Calculated properties

compound  case  method  remark  result
Si(111) with one H on each top Si atom  etch step (*Si)3SiH + HCl(g) → (*Si)3SiCl + H2(g) (HCl replacing H), 1.15 nm² slab cell  r²SCAN+rVV10  -  bond distance of the new Si–Cl bond in the final state 2.09 Å
amorphous SiO2 with 2.1 OSiMe3 and 2.1 OH per nm²  etch step (*O)3Si(OH) + HCl(g) → (*O)2SiCl(OH) + *OH (HCl breaking the Si-O back bond), at the Si that starts bonded to O at 1.61, O at 1.61, O at 1.62 and O at 1.65 Å, whose 1.65 Å bond breaks, 1.45 nm² cell  r²SCAN+rVV10  one patch of a glass that a learned potential made; one site of one small amorphous model; the reference surface relaxed to a lower form  bond length d_Si–Cl in the product for the bond formed in the reaction 2.06 Å; bond length d_O–H in the product for the bond formed in the reaction 0.96 Å